DFT results

- cubic indium sesquioxide, Cu atom occupying an In lattice site, charge 0, spin 1, on the In site with 6 O at a mean 2.18 Å, about S6 symmetry, nucleus: In with 6 O at 2.13 to 2.24 Å, 3.81 Å from the atom with the most spin, mean of 6 alike: HSE06 (remark: the isotropic part lacks core polarization) principal ¹¹⁵In hyperfine value (smallest in size) -11.9 MHz, principal ¹¹⁵In hyperfine value (middle in size) -15.5 MHz, principal ¹¹⁵In hyperfine value (largest in size) -15.7 MHz